DFT results

| compound | space group | case | theory | remark | result |
|---|---|---|---|---|---|
| MnO₂ (001) surface | Fd-3m, No. 227 | 8.0 Å thick film | PET-OMat-S (machine-learned potential) | not the ground state | surface energy 1.0 J/m² |
| MgNiP (100) surface | P4/nmm, No. 129 | 5.6 Å thick film | LDA | - | density of states within about 0.2 eV of the Fermi level 0.631 states/eV per atom |